Simulation summary

DFT-HSE06 gives hexagonal Zr₆PtSb₂ (No. 189) (r2SCAN structure) a ρ₀λ product along a (constant mean free path approximation) of 76.7 ×10⁻¹⁶ Ω m², a ρλ along the c axis at constant λ of 7.39 ×10⁻¹⁶ Ω m² and a resistivity times electron mean free path (same λ for all states, from the directional mean of the conductivity) of 18.6 ×10⁻¹⁶ Ω m².
DFT-PBEsol predicts that hexagonal LuPtP (No. 187) (r2SCAN structure) (remark: the lattice has imaginary phonons at 295 K in one or more functionals) has a ρ₀λ product along a (constant mean free path approximation) of 17.3 ×10⁻¹⁶ Ω m², a ρλ along the c axis at constant λ of 13.2 ×10⁻¹⁶ Ω m² and a resistivity times electron mean free path (same λ for all states, from the directional mean of the conductivity) of 15.7 ×10⁻¹⁶ Ω m².
r²SCAN with spin–orbit coupling predicts that Nb2AlC MAX phase (P63/mmc) (remark: not checked against measurements) has a ρ₀λ product along a (constant mean free path approximation) of 9.92 ×10⁻¹⁶ Ω m², a ρλ along the c axis at constant λ of 43.4 ×10⁻¹⁶ Ω m² and a product of bulk resistivity and electron mean free path, averaged over current directions, with constant mean free path of 13.4 ×10⁻¹⁶ Ω m².
r²SCAN with spin–orbit coupling gives tetragonal Ta₂Co (No. 140) (r2SCAN structure) a ρ₀λ product along a (constant mean free path approximation) of 13.3 ×10⁻¹⁶ Ω m², a ρλ along the c axis at constant λ of 13.5 ×10⁻¹⁶ Ω m² and a resistivity times electron mean free path (same λ for all states, from the directional mean of the conductivity) of 13.4 ×10⁻¹⁶ Ω m².